- Zr2SnPt in C2/m, 2 + 2 superlattice: MACE-MPA-0 (machine-learned potential) ΔEf -0.73 eV per atom
- tetragonal CrHfC2 (chromium hafnium carbide) in I41/amd: GAM (remark: doubtful: it includes the strain energy of another functional's geometry) ΔEf 0.34 eV per atom
- orthorhombic BaCaO4 (barium calcium oxide) in Cmme, 2/2 superlattice: r2SCAN ΔEf -2.07 eV per atom
- CaPd2Al in Pmmn: MACE-MPA-0 (machine-learned potential) ΔEf -0.78 eV per atom
- AuIn2Sn2Sb in P2/m, 1 + 1 superlattice: r2SCAN+D3(BJ)-ATM ΔEf -0.02 eV per atom
- L11 AgPt in R-3m: r2SCAN ΔEf -0.07 eV per atom
- YPt2B2C in I4/mmm: PBEsol ΔEf -0.65 eV per atom
- orthorhombic molybdenum diarsenide in Cmc21: LDA (remark: doubtful: it includes the strain energy of another functional's geometry) ΔEf -0.27 eV per atom
- cubic Ta3Te (tantalum telluride) in Pm-3n: N12 ΔEf -0.04 eV per atom
- cubic intermetallic TiFeIrGa in F-43m: r2SCAN ΔEf -0.62 eV per atom
- tetragonal Zr2Ge (zirconium germanide) in I4/mcm: r2SCAN ΔEf -0.82 eV per atom
- tetragonal Re2S2TeSe in P-4m2, 2/2 superlattice: PBEsol ΔEf -0.47 eV per atom
- CsBaSb in P4/nmm: r2SCAN ΔEf -0.98 eV per atom
- orthorhombic MnPd2Ge (manganese palladium germanide) in Cmcm: PBEsol ΔEf -0.32 eV per atom
- trigonal Co2Mn2SiGe in P-3m1, 2/2 superlattice: r2SCAN (remark: doubtful) ΔEf -0.29 eV per atom
- HfNb2N in P4/nmm: r2SCAN+SOC (remark: doubtful: it includes the strain energy of another functional's geometry) ΔEf -0.90 eV per atom